Q: What does r²SCAN give for a (10-11) film of Fe3AlGe (about 8 Å thick (on the ordered crystal's own axes), with Ga for the outermost Al) (remark: doubtful)?
A: The workfunction is 4.70 eV.

Q: What does r2SCAN+SOC give for a (0001) slab of Au2CuZn4 (R-3m, #166) (13.6 Å film)?
A: The workfunction is 4.15 eV.

Q: What does HSE give for a (10-10) slab of ScHf2Rh4Zn (R-3m, #166) (5.2 Å film)?
A: The workfunction is 3.73 eV.

Q: What does TM give for a (10-10) slab of ScPtSn (about 8 Å thick, with Pd for the outermost Pt)?
A: The workfunction is 4.55 eV.